Compound	Symmetry	Functional	Result
CaSc2	P4/nmm	DFT-r2SCAN	mean Bader basin volume (Ca) 22.8 Å³; mean Bader basin volume (Sc) 34.3 Å³
beta-AuSe	-	r²SCAN+rVV10	electrons per atom (filled shells, Au 5d) 9.4; band centre from the Fermi level (filled shells, Au 5d) -3.86 eV; electrons per atom (filled shells, Se 4p) 4.4; band centre from the Fermi level (filled shells, Se 4p) -3.43 eV